{"formula": "SiH2(NMe2)2 adsorbed on α-cristobalite SiO2(101) with 2.4 OSiMe3 and 2.4 OH per nm²", "case": "coverage 0.61 per nm², intact", "xc": "rev-vdW-DF2//r2SCAN+rVV10", "remark": "not checked against measurements; distant slab atoms move, so it may depend on the cell's size; one of several forms of this termination", "adsorption energy (negative if bound) [eV]": -0.59}
{"formula": "GaEt3 adsorbed on chlorinated monoclinic HfO2(-111), with 2.3 terminal Cl and 6.9 bridging Cl per nm²", "case": "coverage 0.76 per nm², intact", "xc": "RPBE-D3//r2SCAN+rVV10", "remark": "not checked against measurements", "adsorption energy (negative if bound) [eV]": -0.65}
{"formula": "acetylacetone (enol) adsorbed on amorphous Al2O3 with 7.2 OH per nm²", "case": "coverage 0.90 per nm², intact", "xc": "rev-vdW-DF2//r2SCAN+rVV10", "remark": "not checked against measurements; one small patch, and a learned potential made the glass; the surface is metastable, as it has a lower form", "adsorption energy (negative if bound) [eV]": -1.27}
{"formula": "Mo((CH3)3CN)2(N(CH3)2)2 adsorbed on Mo(110) precovered with 14.3 Zn per nm²", "case": "1.75 nm² cell", "xc": "optB88-vdW//rev-vdW-DF2", "remark": "the same calculation in rev-vdW-DF2 missed its lab check on clean surfaces", "adsorption energy (negative if bound) [eV]": -1.43}